Calculations on Hf2NbGe2 (space group P4/mbm) with r2SCAN yield a mean ε2 of the transitions between bands from 800 to 2500 nm of 29.4, a mean absorption of a small sphere in water from 700 to 1350 nm of 5.7 μm² per μm³ and a mean absorption of a small sphere in water from 400 to 700 nm of 12.9 μm² per μm³.

Calculations on monoclinic Fe$_{8}$Ga$_{2}$Sn (51$\bar{1}$) (space group C2/m) with r2SCAN yield a work function of 4.5 eV.

Calculations on orthorhombic GdY$_{3}$V$_{4}$O$_{16}$ (021) (space group C222) with r2SCAN+U yield a surface energy of 0.8 J/m².

With r2SCAN, we obtain for tetragonal pentaniobium trisilicide (space group I4/mcm) a spin polarisation of the current, negative for the minority spin of 0.00 %, a lowest plasma frequency of any direction of 2.84 eV, a highest plasma frequency of any direction of 3.07 eV, a resistivity times mean free path of 20.3 10⁻¹⁶ Ω m², a resistivity times mean free path, along the best axis of 19.0 10⁻¹⁶ Ω m² and a resistivity times mean free path, along the worst axis of 23.4 10⁻¹⁶ Ω m².